Calculated properties

Task: estimate the GGA-PBE result for Co3RhAl4 (Im-3m).
Answer: DOS near E_F (about ±0.2 eV) 0.410 states/eV per atom

Q: What does GGA-PBEsol give for beta-brass (ZnCu) (Pm-3m, #221)?
A: The DOS near E_F (about ±0.2 eV) is 0.244 states/eV per atom, the average Fermi velocity is 12.94 10⁵ m/s, the isotropically averaged Drude plasma energy is 9.769 eV and the direction-averaged ρλ is 7.040 10⁻¹⁶ Ω m².

Q: What does GGA-PBEsol give for tetragonal Ni3PdFe2Mn2 (P4mm, #99) (+1.5% axial strain along [001] at fixed cross-section)?
A: The DOS near E_F (about ±0.2 eV) is 0.776 states/eV per atom, the degree of spin polarisation around E_F is -42.20 %, the max. atomic spin moment m_s is 3.464 Bohr magnetons, the total energy per atom referenced to zero strain is 1.972 meV/atom and the uniaxial stress (tension positive) is 3.685 GPa.

Q: What does GGA-PBEsol give for a sheet of Nb2S3Se (+2.4% biaxial strain in its plane)?
A: The DOS near E_F (about ±0.2 eV) is 0.844 states/eV per atom, the total energy per atom referenced to zero strain is 14.50 meV/atom and the mean in-plane 2D stress (positive = tensile) is 3.103 N/m.